Calculated properties

| formula | symmetry | theory | volume [Å³/atom] |
|---|---|---|---|
| hexagonal Hf₆OsTe₂ | P6̄2m | rev-vdW-DF2 | 20.9 |